formula, theory, Y-C distance to the leaving ligand in the reactant [Å], total Wiberg-Mayer bond order to the leaving ligand, relaxed force constant of the bond that breaks [N/m], Bader charge on the leaving ligand in the reactant [e], electronic dissociation energy to unrelaxed fragments [kJ/mol]
gas-phase reaction YCp2(iPr) → YCp2 + iPr, PBE0-D3(BJ), 2.368, 0.68, 137, -0.62, 291
gas-phase reaction YEtCl2 → YCl2 + Et, PBE0-D3(BJ), 2.285, 0.77, 170, -0.57, 309